First-principles data

the aqueous oxidation of the Si-Si bond of SiH2-SiH2 in the ring SiH2(SiH2)4 (a cluster model of amorphous silicon) by HO2⁻, 3 further explicit waters, etchant at 1 mol/L, multistep oxidation by ωB97M-V/SMD//B3LYP-D4 (remark: this method missed its lab check) -> gas-phase electronic component of the free-energy barrier at 25 °C -77.6 kJ/mol, continuum solvation term of the activation Gibbs energy ΔG‡ at 25 °C 76.3 kJ/mol, ZPE contribution to ΔG‡ at 25 °C 2.9 kJ/mol, thermal enthalpy contribution to the Gibbs free energy of activation at 25 °C 2.6 kJ/mol, −TΔS‡ at 25 °C 47.7 kJ/mol
the gas-phase dissociative electron attachment e⁻ + InMe(SH) → InMe⁻ + SH by ωB97M-V//ωB97X-D3(BJ) (remark: not checked against measurements) -> 0 K thermochemical limit for the reaction 1.73 eV
IrF$_{6}$ adsorbed on Ir(111) already carrying 9.7 F adatoms per square nanometre, surface cell area 1.03 nm² by RPBE//rev-vdW-DF2 (remark: the same calculation in rev-vdW-DF2 missed its lab check on clean surfaces) -> adsorption energy E$_{ads}$ (negative = bound) -0.61 eV, adsorption energy difference from the bare surface (positive if weaker) 0.60 eV
He + In system (two neutral atoms in free space), spin-polarized (unrestricted), lowest state found by scalar-relativistic r²SCAN -> difference between the numbers of majority- and minority-spin electrons at 0.07 Å 3, difference between the numbers of majority- and minority-spin electrons at 0.1 Å 3, difference between the numbers of majority- and minority-spin electrons at 0.125 Å 3, difference between the numbers of majority- and minority-spin electrons at 0.15 Å 3, difference between the numbers of majority- and minority-spin electrons at 0.2 Å 3, difference between the numbers of majority- and minority-spin electrons at 0.25 Å 3